Calculated properties

r²SCAN+rVV10 run on AuCr2Te4 (Fd-3m, no. 227) finished: Drude plasma frequency = 2.78 eV, rms band velocity at the Fermi level = 4.74 ×10⁵ m/s, ρ0λ product = 32.9 ×10⁻¹⁶ Ω m², transport spin polarisation = 1 %
r2SCAN meta-GGA run on Ba(BF4)(PF6) (P-62m, no. 189) finished: electron mass m* in the basal (ab) plane = 0.69 m₀, effective mass of electrons along the crystallographic c axis = 0.60 m₀
r2SCAN meta-GGA run on Zr2Co2Ge (C2/c, no. 15) finished: number of electrons in occupied 4p states per Ge atom = 3.2, germanium 4p band centre (filled states only, Fermi level at zero) = -3.68 eV
r2SCAN meta-GGA run on LaSc3Al8 (R3m, no. 160) finished: real part ε1 of the complex permittivity for 633 nm light = -3.5, imaginary part of the dielectric constant at a wavelength of 633 nm = 32
r²SCAN+U+rVV10 run on CsLaCo2Br8 (R-3, no. 148) finished: calculated E_gap = 2.69 eV
r2SCAN meta-GGA run on CuRuTeO6 (C2/c, no. 15) finished: DOS(EF) (with SOC) = 0.31 per eV per atom
r2SCAN meta-GGA run on TaRhCu (Ama2) finished: N(EF) = 0.41 per eV per atom
HSE06 hybrid DFT run on Y2SnSe4 (C2/m, no. 12) finished: calculated smallest direct band-gap energy Eg,dir = 1.83 eV, calculated band gap with SOC = 1.20 eV, calculated smallest same-k valence-to-conduction gap with SOC = 1.79 eV
r2SCAN meta-GGA run on Sc3Co6P5 (Pmmn, no. 59) finished: Drude plasma frequency = 2.37 eV, rms band velocity at the Fermi level = 2.40 ×10⁵ m/s, ρ0λ product = 22.5 ×10⁻¹⁶ Ω m², ωp,min = 1.79 eV, maximum plasma energy ħω_p = 3.05 eV, ρλ product along the best axis = 14.3 ×10⁻¹⁶ Ω m²
r2SCAN meta-GGA run on Cu4Au5Zn4 (I4/m, no. 87) finished: nearest-neighbour spacing d(Cu–Cu) = 2.53 angstrom, Au–Zn nearest-neighbor distance = 2.58 angstrom
r2SCAN meta-GGA run on YSc2IrO8 (Cmmm, no. 65) finished: N(EF) = 0.18 per eV per atom
r²SCAN+U run on Cs6NpO6 (R-3, no. 148) finished: Np–O nearest-neighbor distance = 2.10 angstrom, Cs–O nearest-neighbor distance = 2.84 angstrom